Y4As3Sb (space group No. 65), neutral vacancy on the yttrium sublattice (V(Y)) (next to 4 As and 2 Sb), 32-atom cell, from the pure elements by optB88-vdW (remark: doubtful: it includes the strain energy of another functional's geometry) -> defect formation energy 5.41 eV
PtPd2Cu (space group Cmcm), (001) surface, 9.6 Å film by DFT (PBEsol) -> surface energy 1.96 J/m²
BaMgAl2Si (space group No. 44), neutral vacancy on the barium sublattice (V(Ba)), 25-atom cell, from the pure elements by DFT (PBEsol) -> defect formation energy 2.96 eV
GaAl2PSb2 (space group No. 8), (0 1 0)-oriented surface, 8.4 Å film by r²SCAN+D3(BJ)-ATM -> electron affinity 4.08 eV
Ba3MgAg2 (space group No. 123) by MS-B86bl (remark: doubtful: it includes the strain energy of another functional's geometry) -> energy of formation -0.15 eV per atom
Li3IrO4 (space group No. 2), neutral vacancy on the oxygen sublattice (V(O)) (next to 1 Ir and 5 Li), 32-atom cell, from the pure elements by LAK (remark: doubtful: it includes the strain energy of another functional's geometry) -> defect formation energy 3.70 eV
Nb2RuAl3 (space group P63/mmc), (10-10) surface, 8.9 Å film by r2SCAN meta-GGA -> mean distance to the nearest neighbour 2.619 Å, distance between the film's outermost nuclei 7.705 Å, shortest distance between two atoms 2.487 Å
Nb3Mo2 (space group No. 139) by r2SCAN meta-GGA -> density of states within about 0.4 eV of the Fermi level 0.803 states/eV per atom
Ba4Ga3Ge (space group No. 25) by r2SCAN meta-GGA -> density of states within about 0.4 eV of the Fermi level 0.803 states/eV per atom
La3Ga4Cl (space group No. 140), sulfur-on-chlorine substitution (S(Cl)), 1 in 4 by r²SCAN+rVV10 -> substitution energy -0.69 eV
YSn3, (111) film, about 11 Å thick, with Ga for the outermost Sn by DFT (PBEsol) (remark: doubtful) -> density of states within about 0.2 eV of the Fermi level 0.512 states/eV per atom
Y5Ag (space group P4/mmm), (110) surface, 10.0 Å film by BLYP -> density of states within about 0.2 eV of the Fermi level 1.590 states/eV per atom
SrNi2V2O8 (space group R-3), neutral V vacancy, 52-atom cell, from the pure elements by DFT (PBEsol) (remark: doubtful) -> defect formation energy 9.90 eV
LaBiO3 (space group P21/c), (010) surface, 12.7 Å film by MACE-MPA-0 (machine-learned potential) (remark: doubtful: the cells may differ in a second way, such as a distortion that only some of them made, so their differences needn't come from the stated change) -> surface energy 0.37 J/m²
YScIn4N6 (space group No. 12) by mBJ -> mean electron mass 0.18 electron masses
CaIrP, film, in (100) orientation,, about 8 Å thick (on the ordered crystal's own axes), with Sr for the outermost Ca by DFT (PBEsol) -> density of states within about 0.2 eV of the Fermi level 0.460 states/eV per atom, spin polarisation near the Fermi level 5.82 %, largest spin moment on one atom 0.012 μB
1T-PdTe2, iron-on-palladium substitution (Fe(Pd)), 1 in 9 by rMS-RPBEl -> density of states within about 0.4 eV of the Fermi level 0.454 states/eV per atom
YAg2Al (space group Fm-3m), Zn substituting for Ag, 1 in 32 by r2SCAN meta-GGA (remark: doubtful) -> substitution energy -0.31 eV
AgGaSeTe (space group No. 24) by HSE06 hybrid DFT -> lattice constant a 6.123 Å, lattice constant b 6.320 Å, lattice constant c 11.56 Å
HfTi3C2Si2 (space group No. 6) by r²SCAN+SOC -> density of states within about 0.4 eV of the Fermi level 0.427 states/eV per atom
TiSn3S4Se4 (space group No. 6), aluminum-on-tin substitution (Al(Sn)) (site 3 of 3), 1 in 6 by DFT-LDA (remark: doubtful: it includes the strain energy of another functional's geometry) -> substitution energy -0.99 eV
Zr2Pd2InBi (space group No. 122) by r2SCAN meta-GGA -> volume 22.1 Å³ per atom
Ca2Zn2As3 (space group No. 2), neutral vacancy on the calcium sublattice (V(Ca)) (6-fold site), 28-atom cell, from the pure elements by OFR2 (remark: doubtful: it includes the strain energy of another functional's geometry) -> defect formation energy 3.70 eV
NbRhPtPd (space group No. 119), neutral vacancy on the rhodium sublattice (V(Rh)), 32-atom cell by mTASK -> density of states within about 0.4 eV of the Fermi level 0.568 states/eV per atom